Simulation summary

crystal	space group	functional	remark	compression modulus [GPa]
K2IF	P4/mmm, tetragonal	PBEsol	-	15
AgCuAl2	R3m, rhombohedral	EAM (force field)	doubtful: it relaxed to a cell whose proportions differ from the given one's by over 8%	110